Calculated properties

The reaction O-H* + Ru(EtCp)(dmpd) → O-Ru(EtCp)* + Hdmpd (Ru(EtCp)(dmpd) = (2,4-dimethylpentadienyl)(ethylcyclopentadienyl)ruthenium) at a full inhibitor layer of acetic acid (bound by AcOH + OH* → C2H3O2* + H2O; 0.7 per nm²) on methyl-terminated amorphous SiO2 with residual OH (2.8 Si-CH3 and 1.4 OH per nm²), a model of SiOCH (1.45 nm² surface unit cell, gas-phase pressure of 10 Pa) was studied in transition-state theory on optB88-vdW//r2SCAN+rVV10 (remark: not checked against measurements; one patch of a glass that a learned potential made; the slab may have a lower form; the top may be a constrained point on the way into the layer; with estimated vibrations), where its log10 of the net rate per site in s⁻¹, ignoring competing reactions (150 °C) equals -11.9, its log10 of the net rate per site in s⁻¹, ignoring competing reactions (250 °C) equals -8.7 and its log10 of the net rate per site in s⁻¹, ignoring competing reactions (350 °C) equals -6.7.
YAg2In (Fm-3m) (r2SCAN structure) was studied in HSE06, where its ballistic conductance per area (across the (001) plane) equals 0.420 ×10¹⁵ S/m², its ballistic conductance per area (across the (110) plane) equals 0.423 ×10¹⁵ S/m² and its ballistic conductance per area (across the (111) plane) equals 0.452 ×10¹⁵ S/m².
the dissociation of adsorbed CH3CNHCH2 into adsorbed CH3CNHCH and H on Ir(111) was studied in rev-vdW-DF2 (remark: not checked against measurements), where its reaction energy (each species adsorbed separately) equals -0.22 eV.
Within RPBE//rev-vdW-DF2, the dissociation of adsorbed CHCHCHCO into adsorbed CCHCHCO and H on Ru(0001) (remark: not checked against measurements) is found to have a reaction energy (each species adsorbed separately) of -0.34 eV.
Within LDA, wurtzite GaN with Gd on 25% of the cation sites (stress-free, one quasi-random Ga36Gd12N48 cell, lowest unconstrained path found for polarization reversal in 48 formula units) (remark: not checked against measurements) is found to have a switching barrier of 89.9 meV per formula unit.
Within transition-state theory on rev-vdW-DF2//r2SCAN+rVV10, the reaction O-H* + TiCl4 → O-TiCl3* + HCl at a full inhibitor layer of acetic acid (bound by AcOH + OH* → C2H3O2* + H2O; 4.1 per nm²), less one molecule per cell, on OH-terminated amorphous TiO2 (4.1 OH nm⁻²) (1.46 nm² surface unit cell, gas-phase pressure of 10 Pa) (remark: not checked against measurements; one patch of a glass that a learned potential made; with estimated vibrations) is found to have a Arrhenius activation energy of the reaction from the adsorbed state (250 °C) of 0.31 eV, a log10 of the rate constant of the reaction from the adsorbed state in s⁻¹ (250 °C) of 10.1, a log10 of the reverse rate constant in s⁻¹ (250 °C) of 9.2 and a log10 of the reaction probability per collision (250 °C) of -1.1.
Rh_Si in 4H-silicon carbide (P63mc, hexagonal) (h configuration on the Si sublattice, M(q = +1) = 0 μ_B, M(q = 0) = 1 μ_B) was studied in DD-r2SCAN (remark: such values missed their lab check), where its vertical emission energy if radiative (electron capture at charge +1) equals 1.47 eV, its vertical photoionization energy (electron release from charge 0) equals 2.13 eV, its vertical emission energy if radiative (hole capture at charge 0) equals 1.37 eV and its vertical photoionization energy (hole release from charge +1) equals 2.03 eV.
Within LDA, Ba2SnO4 in the Ruddlesden-Popper structure (cell and ions fully relaxed at 0 GPa, I4/mmm, Ruddlesden-Popper prototype axes ordered a ≤ b) (remark: not checked against measurements) is found to have a mean bond angle at the anions that join octahedra of 180.0 degrees.
Within r²SCAN, an In atom (bonded to 6 O; to 5 O without the defect; 3.06 Å from the defect) at interstitial H (charge -1; as a hydroxyl; nearest metals In at 2.4 Å, Zn at 2.6 Å, In at 2.8 Å, In at 2.8 Å and In at 3.1 Å) in amorphous In-Ga-Zn-O (In:Ga:Zn = 4:1:1) (remark: not checked against measurements; a learned potential made the glass; metals trap two of the electrons, and in HSE06 such forms are almost never as stable as charge +1; includes a lasting rearrangement of the glass; without the cell's charged background, about 0.2 eV higher per unit of positive charge; with the core hole its sign may differ) is found to have an initial-state In 1s binding-energy shift (relative to its element's mean in the defect-free film) of -0.24 eV and an initial-state In 1s binding-energy shift (relative to the same atom without the defect) of -0.08 eV.
the gas-phase ion-pair formation e⁻ + CF2=CFCH=CH2 → CH2CHCFCF⁺ (rearranged) + F⁻ + e⁻ (parent molecule: 1,1,2-trifluoro-1,3-butadiene) was studied in CCSD(T)//ωB97X-D3(BJ) (remark: not checked against measurements), where its thermochemical threshold energy at 0 K equals 9.13 eV.
AuCd-type MoPt (monocrystalline with (010) top facet, current flow in the plane of that facet and normal to [100], zero surface specularity) was studied in r2SCAN + a Boltzmann size-effect model (remark: not checked against measurements; its bulk resistivity comes from a calculation that missed its lab check), where its thin-film resistivity at 295 K (5 nm thick) equals 50.1 μΩ cm, its thin-film resistivity at 295 K (10 nm thick) equals 41.9 μΩ cm and its thin-film resistivity at 295 K (20 nm thick) equals 37.4 μΩ cm.
Within ωB97X-D3(BJ), gaseous CrO2Br2 (name: dibromodioxochromium) is found to have a Cr-O distance (center to ligand) of 1.530 Å, a Cr-Br distance (center to ligand) of 2.250 Å, a Br-Cr-Br angle of 111 degrees, a Br-Cr-O angle of 109 degrees and a O-Cr-O angle of 109 degrees.